a-B0.48C0.13N0.39 (density 3.109 g/cm³) by r²SCAN+rVV10 (remark: a learned potential made the glass; the glass is under strong stress) → k_min(300 K) in the Cahill-Pohl model 1.9 W/m·K, Cahill-Pohl lower limit to the thermal conductivity at high T 4.8 W/m·K, longitudinal sound velocity 13.7 km/s, shear wave velocity 8.33 km/s
a-C-H (34 at.% H, balance C, density 1.743 g/cm³) by r²SCAN+rVV10 (remark: a learned potential made the glass) → k_min(300 K) in the Cahill-Pohl model 1.7 W/m·K, Cahill-Pohl lower limit to the thermal conductivity at high T 2.6 W/m·K, longitudinal sound velocity 8.84 km/s, shear wave velocity 4.91 km/s
amorphous aluminum hafnium silicon oxynitride (Hf/(Al+Hf+Si) = 0.28, Si/(Al+Hf+Si) = 0.12, N/(N+O) = 0.3) by r²SCAN+rVV10 (remark: a learned potential made the glass) → k_min(300 K) in the Cahill-Pohl model 1.2 W/m·K, Cahill-Pohl lower limit to the thermal conductivity at high T 1.4 W/m·K, longitudinal sound velocity 6.37 km/s, shear wave velocity 3.45 km/s
a-As0.5Te0.42Se0.08 by r²SCAN+rVV10 (remark: a learned potential made the glass; its conductivities tend to be high) → k_min(300 K) in the Cahill-Pohl model 0.26 W/m·K, Cahill-Pohl lower limit to the thermal conductivity at high T 0.26 W/m·K, longitudinal sound velocity 2.22 km/s, shear wave velocity 1.21 km/s
a-C-Si-H (10 at.% Si and 5 at.% H, balance C, density 2.803 g/cm³) by r²SCAN+rVV10 (remark: a learned potential made the glass) → k_min(300 K) in the Cahill-Pohl model 1.9 W/m·K, Cahill-Pohl lower limit to the thermal conductivity at high T 4.0 W/m·K, longitudinal sound velocity 12.8 km/s, shear wave velocity 7.71 km/s
a-Si-N-H (33 at.% N and 21 at.% H, balance Si, density 2.543 g/cm³) by r²SCAN+rVV10 (remark: a learned potential made the glass) → k_min(300 K) in the Cahill-Pohl model 1.4 W/m·K, Cahill-Pohl lower limit to the thermal conductivity at high T 2.0 W/m·K, longitudinal sound velocity 8.46 km/s, shear wave velocity 4.86 km/s
a-Ge0.48Te0.2Se0.32 by r²SCAN+rVV10 (remark: a learned potential made the glass; its conductivities tend to be high) → k_min(300 K) in the Cahill-Pohl model 0.33 W/m·K, Cahill-Pohl lower limit to the thermal conductivity at high T 0.34 W/m·K, longitudinal sound velocity 2.68 km/s, shear wave velocity 1.49 km/s
a-Ge0.44Sb0.14Te0.31Se0.11 by r²SCAN+rVV10 (remark: a learned potential made the glass; its conductivities tend to be high) → k_min(300 K) in the Cahill-Pohl model 0.33 W/m·K, Cahill-Pohl lower limit to the thermal conductivity at high T 0.33 W/m·K, longitudinal sound velocity 2.71 km/s, shear wave velocity 1.51 km/s
a-SiC (atomic ratio Si:C = 50:50, density 2.86 g/cm³) by r²SCAN+rVV10 (remark: a learned potential made the glass) → k_min(300 K) in the Cahill-Pohl model 1.6 W/m·K, Cahill-Pohl lower limit to the thermal conductivity at high T 2.6 W/m·K, longitudinal sound velocity 10.6 km/s, shear wave velocity 6.74 km/s
amorphous Si40N35H25 at 2.564 g/cm³ by r²SCAN+rVV10 (remark: a learned potential made the glass) → k_min(300 K) in the Cahill-Pohl model 1.5 W/m·K, Cahill-Pohl lower limit to the thermal conductivity at high T 2.2 W/m·K, longitudinal sound velocity 8.76 km/s, shear wave velocity 4.98 km/s
amorphous Si36As24Te40 by r²SCAN+rVV10 (remark: a learned potential made the glass; its conductivities tend to be high) → k_min(300 K) in the Cahill-Pohl model 0.33 W/m·K, Cahill-Pohl lower limit to the thermal conductivity at high T 0.34 W/m·K, longitudinal sound velocity 2.80 km/s, shear wave velocity 1.56 km/s
a-Sn0.37In0.31Si0.23Hf0.09O1.85 by r²SCAN+rVV10 (remark: a learned potential made the glass) → k_min(300 K) in the Cahill-Pohl model 0.94 W/m·K, Cahill-Pohl lower limit to the thermal conductivity at high T 1.1 W/m·K, longitudinal sound velocity 5.08 km/s, shear wave velocity 2.66 km/s